First-principles data

Calculations on the (100) surface of Sr2TaO4 in I4/mmm (10.0 Å film) with N12 yield a DOS within ~0.2 eV of EF of 0.383 states/eV per atom.
With HSE, we obtain for the (0001) surface of InAu3Sn3 in R-3 (11.9 Å film) a DOS within ~0.2 eV of EF of 0.311 states/eV per atom.
Calculations on tetragonal ScZr4Ru5(110) surface in P4/mmm, tetragonal (9.1 Å film) with MS-PBEl yield a DOS within ~0.2 eV of EF of 0.861 states/eV per atom.
Calculations on tetragonal Ca3Pd2(101) surface in P4/mbm, tetragonal (14.5 Å film) with HISS yield a DOS within ~0.2 eV of EF of 0.449 states/eV per atom.
Calculations on monoclinic Hf3CoGa3(100) surface in C2/m, monoclinic (9.3 Å film) with GGA-PBEsol yield a DOS within ~0.2 eV of EF of 0.670 states/eV per atom.
With GGA-PBEsol, we obtain for orthorhombic TiMnSb(010) surface in Pnma, orthorhombic (5.7 Å film) (remark: doubtful) a DOS within ~0.2 eV of EF of 0.782 states/eV per atom, a spin polarization near the Fermi level of -0.76 % and a largest single-site spin moment (m_max) of 3.086 μ_B.
Calculations on tetragonal Zr5RuCo4(110) surface in P4/mmm, tetragonal (4.5 Å film) with HSE yield a DOS within ~0.2 eV of EF of 0.581 states/eV per atom and a largest single-site spin moment (m_max) of 1.678 μ_B.
With HSE, we obtain for tetragonal Mn4RhCo3 in I4/mmm, tetragonal a DOS within ~0.2 eV of EF of 0.451 states/eV per atom, a spin polarization near the Fermi level of -45.77 % and a largest single-site spin moment (m_max) of 3.814 μ_B.
Calculations on rhombohedral RuCuZn2(10-10) surface in R-3m, rhombohedral (7.7 Å film) with HSE yield a DOS within ~0.2 eV of EF of 0.393 states/eV per atom.
With r²SCAN, we obtain for tetragonal BaCu2GaS4(100) surface in I-42m, tetragonal (12.7 Å film) a DOS within ~0.2 eV of EF of 0.748 states/eV per atom.
Calculations on La2FePdO6 in R-3 with r2SCAN+rVV10 (remark: not the ground state) yield a DOS within ~0.2 eV of EF of 0.203 states/eV per atom, a spin polarization near the Fermi level of -100 % and a largest single-site spin moment (m_max) of 3.720 μ_B.
Calculations on tetragonal SrMnNiGe2(100) surface in I-4m2, tetragonal (8.3 Å film) with GGA-PBEsol yield a DOS within ~0.2 eV of EF of 0.567 states/eV per atom, a spin polarization near the Fermi level of -1.62 % and a largest single-site spin moment (m_max) of 3.274 μ_B.